Compound; Symmetry; Method; ΔH_mix from the Im-3m end members Sr and Li [meV per atom]
SrLi; Pm-3m; PET-OMAD-S (machine-learned potential); 13.32